compound  system  functional  remark  result
an O vacancy in amorphous InGaZnO4 of low density (5.53 g/cm³)  168-atom sample no. 8, Fermi level at the conduction band minimum, against ½O2  HSE06 hybrid DFT  a learned potential made the glass; not checked against measurements  E_f + E_m (lowest formation energy, long-range migration barrier), q = +2 4.08 eV
H interstitial in 3:1:1 (In:Ga:Zn) amorphous In-Ga-Zn oxide  168-atom cell, configuration 8, Fermi energy at the conduction band edge, ½H2 reference  HSE06 (relaxed in HSE06)  a learned potential made the glass; the activation energy is too high, to judge by measurements  E_f + E_m (lowest formation energy, long-range migration barrier), q = +1 0.05 eV
interstitial H in amorphous In-Ga-O with an In/Ga atomic ratio of 1/1  180-atom cell, configuration 7, Fermi energy at the conduction band edge, ½H2 reference  DD-PBE0  a learned potential made the glass; the activation energy is too high, to judge by measurements  E_f + E_m (lowest formation energy, long-range migration barrier), q = +1 0.77 eV
oxygen vacancy in 2:1:3 amorphous In-Ga-Zn oxide (In:Ga:Zn cation ratio)  162-atom cell, configuration 3, Fermi energy at the conduction band edge, ½O2 reference  HISS  a learned potential made the glass; not checked against measurements; a lower path may be missing  E_f + E_m (lowest formation energy, long-range migration barrier), q = +2 3.62 eV
an O vacancy in amorphous In-Ga-Zn oxide (In:Ga:Zn = 1:3:6)  154-atom sample no. 7, Fermi level at the conduction band minimum, against ½O2  r2SCAN meta-GGA  a learned potential made the glass; not checked against measurements  E_f + E_m (lowest formation energy, long-range migration barrier), q = +2 4.31 eV
oxygen vacancy in 3:2:1 amorphous In-Ga-Zn oxide (In:Ga:Zn cation ratio)  174-atom cell, configuration 7, Fermi energy at the conduction band edge, ½O2 reference  HSE06 (relaxed in HSE06)  a learned potential made the glass; not checked against measurements  E_f + E_m (lowest formation energy, long-range migration barrier), q = +2 3.32 eV
V_O in a-In-Zn-O (In:Zn = 1:2)  averaged over samples, E_F at the CBM, relative to ½O2  r2SCAN meta-GGA  a learned potential made the glass; not checked against measurements  E_f + E_m (lowest formation energy, long-range migration barrier), q = +2 2.67 eV
an O vacancy in amorphous In-Ga-Zn oxide (In:Ga:Zn = 1:1:4)  mean over samples, Fermi level at the conduction band minimum, against ½O2  HSE06 hybrid DFT  a learned potential made the glass; not checked against measurements  E_f + E_m (lowest formation energy, long-range migration barrier), q = +2 3.79 eV
oxygen vacancy in 2:1:1 amorphous In-Ga-Zn oxide (In:Ga:Zn cation ratio)  171-atom cell, configuration 6, Fermi energy at the conduction band edge, ½O2 reference  HSE06 hybrid DFT  a learned potential made the glass; not checked against measurements  E_f + E_m (lowest formation energy, long-range migration barrier), q = +2 2.93 eV
oxygen vacancy in 1:4:1 amorphous In-Ga-Zn oxide (In:Ga:Zn cation ratio)  174-atom cell, configuration 1, Fermi energy at the conduction band edge, ½O2 reference  HSE06 hybrid DFT  a learned potential made the glass; not checked against measurements; corrected for the glass's own relaxation; a lower path may be missing  E_f + E_m (lowest formation energy, long-range migration barrier), q = +2 4.33 eV
an O vacancy in amorphous In2O3  180-atom sample no. 3, Fermi level at the conduction band minimum, against ½O2  r2SCAN meta-GGA  a learned potential made the glass; not checked against measurements  E_f + E_m (lowest formation energy, long-range migration barrier), q = +2 2.27 eV
H interstitial in 1:1:2 (In:Ga:Zn) amorphous In-Ga-Zn oxide  averaged over samples, E_F at the CBM, relative to ½H2  DD-PBE0  a learned potential made the glass; the activation energy is too high, to judge by measurements  E_f + E_m (lowest formation energy, long-range migration barrier), q = +1 0.70 eV